- monoclinic hafnium(IV) oxide, tungsten at the hafnium position paired with a vacant oxygen site, on the O site with 3 Hf neighbours at a mean 2.08 Å, net spin 2 μB at charge 0 and 3 μB at charge -1, in a metastable form at charge 0: DD-r2SCAN (remark: the host also self-traps holes; such values missed their lab check) vertical PL energy, valence band hole captured by the defect at q = -1 3.67 eV, vertical photoionization energy for hole emission from charge state 0 5.80 eV
- diamond cubic elemental silicon, selenium at a substitutional site paired with a chlorine interstitial defect, net spin 0 μB at charge +1 and 1 μB at charge 0: DD-r2SCAN (remark: it has rearranged away from the named sites; such values missed their lab check) E_em^vert (e⁻ capture, initial q = +1) 0.11 eV, optical ionization energy (vertical) for electron detrapping from charge 0 0.15 eV, vertical PL energy, valence band hole captured by the defect at q = 0 1.00 eV, vertical photoionization energy for hole emission from charge state +1 1.04 eV